tetragonal Ga$_{4}$AlSb$_{5}$(100) in I$\bar{4}$m2, #119, 6.5 Å thick film / r²SCAN / γ$_{surf}$: 0.6 J/m²
MgCd2HgTe4 in P3m1, (11-20) surface, 4.6 Å film / PBEsol / γ$_{surf}$: 0.2 J/m²
Au2SnBi in Pmmn, (100) surface, 8.8 Å film / HISS+SOC (remark: doubtful: it includes the strain energy of another functional's geometry) / γ$_{surf}$: 0.6 J/m²
BaCuO2 in P3121, (10-10) surface, 16.3 Å film / HSE06 (remark: doubtful: it includes the strain energy of another functional's geometry) / γ$_{surf}$: 0.5 J/m²
monoclinic BaCF(010) in C2/m, #12, 4.3 Å thick film / PET-MAD-S 1.6 (machine-learned potential) / γ$_{surf}$: 0.5 J/m²
monoclinic GaAl$_{2}$N$_{3}$(010) in Cc, #9, 9.4 Å thick film / HSE06 / γ$_{surf}$: 2.2 J/m²
trigonal Au$_{2}$Cu$_{2}$Sn$_{3}$Bi(11$\bar{2}$0) in P3m1, #156, 10.7 Å thick film / r2SCAN+SOC (remark: doubtful: it includes the strain energy of another functional's geometry) / γ$_{surf}$: 0.7 J/m²
rhombohedral La$_{4}$AsTe$_{3}$(10$\bar{1}$0) in R$\bar{3}$m, #166, 6.4 Å thick film / rev-vdW-DF2 (remark: doubtful: it includes the strain energy of another functional's geometry) / γ$_{surf}$: 1.0 J/m²
In3Ga2P4Sb in Cm, (010) surface, 4.1 Å film / r²SCAN / γ$_{surf}$: 0.5 J/m²
Cd3Hg2Te5 in Imm2, (100) surface, 6.9 Å film / PBEsol+D3 (remark: doubtful: it includes the strain energy of another functional's geometry) / γ$_{surf}$: 0.4 J/m²
SrLaAuGe in F-43m, (110) surface, 5.3 Å film / BEEF-vdW (remark: doubtful: it includes the strain energy of another functional's geometry) / γ$_{surf}$: 0.6 J/m²
Ti5V7 in P-3m1, (10-10) surface, 4.3 Å film / HSE06 (remark: doubtful: it includes the strain energy of another functional's geometry) / γ$_{surf}$: 2.1 J/m²